Simulation summary

According to r2SCAN molecular dynamics, the recoil ejection of W from the surface of tungsten (110) (clean starting surface, added oxygen coverage 10.6 nm⁻²) (one trajectory following a 17.97 eV push of W directly away from the surface along its normal, 10 W-W and 3 W-O bonds holding it, 1.16 Å beneath the uppermost atom, 0.85 nm² cell at 0 K) has a height gained by the tungsten atom after 107.4 fs of 3.53 angstrom, a height gained by the tungsten atom after 132.34 fs of 4.01 angstrom, a height gained by the tungsten atom after 164.15 fs of 4.53 angstrom, a height gained by the tungsten atom after 198.2 fs of 5.04 angstrom and a height gained by the tungsten atom after 233.77 fs of 5.54 angstrom.